DFT results

We ran transition-state theory on r2SCAN+rVV10 (no better than guessing on published processes) on the initial uptake of bis(tert-butylimido)bis(dimethylamido)molybdenum after the inhibitor acetylacetone (enol) (100 Pa; a layer with a one-molecule gap in each cell wherever it stays) on adsorbate-free Mo(110) against non-crystalline Si3N4 with 4.3 NH2 and 4.3 NH per square nanometre (precursor pressure of 10 Pa) (remark: this method missed its lab check on sticking probabilities; first steps on ideal surfaces, not a film's selectivity; one patch of a glass that a learned potential made; the slab has a lower form; this approach missed its lab check on selectivity; uptake on Mo(110) may be too low) and found that its log10(R_Mo(110)/R_Si3N4) for uptake at 150 °C is -15.3 and its log10(R_Mo(110)/R_Si3N4) for uptake at 250 °C is -12.9.